DFT results

Calculations on trigonal BaCaAu2P2 (No. 164) with r²SCAN+D3(BJ) (remark: doubtful: it includes the strain energy of another functional's geometry) yield an enthalpy of formation of -1.03 eV per atom. Calculations on tetragonal In3Ga2Al2Sb7 (No. 119) with PBEsol yield an enthalpy of formation of -0.08 eV per atom. Calculations on orthorhombic Ti3WCN (No. 44) with HSE06 (remark: doubtful: it includes the strain energy of another functional's geometry) yield an enthalpy of formation of -0.85 eV per atom. With PBEsol, we obtain for tetragonal Ta3C2 (No. 127) an enthalpy of formation of -0.22 eV per atom.